{"compound": "Au4PtBa", "space_group": "#65", "method": "r2SCAN", "lowest optical phonon frequency at Γ (imaginary shown as negative) [cm-1]": 48.06}
{"compound": "KScPo2", "space_group": "P63/mmc", "method": "PBEsol", "B0 [GPa]": 29}
{"compound": "LiY2Sb4", "space_group": "#115", "method": "PET-OMAD-S (machine-learned potential)", "formation energy from the elements [eV/atom]": -0.7}
{"compound": "Ca3AtI5", "space_group": "#146", "method": "rVV10", "conduction-band effective mass [m_e]": 0.69}